Calculated properties

crystal, space group, functional, result
Sr₄CoSbO₈, "Cmmm, orthorhombic", r²SCAN+U, electron mass (along b) 12 m_e; electron mass (along a) 23 m_e; electron mass (along c) 33 m_e
CsVO2(NO3)2, P212121, r2SCAN, electron mass (along a) 0.84 m_e
LiBaAgGeS₄, "I4̄, tetragonal", r2SCAN, electron mass (in the ab plane) 0.52 m_e; electron mass (along c) 0.43 m_e
BaLuSi₄N₇, "P6₃mc, hexagonal", r2SCAN, electron mass (in the ab plane) 0.53 m_e; electron mass (along c) 0.44 m_e